First-principles data

* ZrSi3O8 (space group P3m1): r2SCAN+rVV10 formation energy per atom -3.03 eV atom⁻¹
* ordered Hf0.5Zr0.5NbO4 (space group Pmm2): PBEsol formation energy per atom -3.00 eV atom⁻¹
* SrSnO2 (space group P4mm): LDA formation energy per atom -2.32 eV atom⁻¹
* ordered InGa0.5Al0.5O3 (space group P-6m2): PBE static dielectric constant κ 11.9
* ordered GeS0.5Se0.5, two-dimensional (2D) nanosheet: PBE ionization potential 4.96 eV
* YLuAsBi (space group R3m): PBE volume 27.2 A^3/atom
* ordered CdS0.25Se0.5Te0.25 (space group Pm), +1.5% biaxial strain in the (010) plane: PBEsol volume 29.0 A^3/atom
* ZnSnCTe (space group I2_12_12_1), -1% biaxial strain in the (001) plane: PBE lattice parameter a 5.321 Å, unit-cell parameter b 5.438 Å, c-axis lattice parameter 12.24 Å, D_calc 6.068 g/cm³, mean nearest-neighbour (NN) spacing 2.293 Å, smallest first-neighbour distance of tin 2.216 Å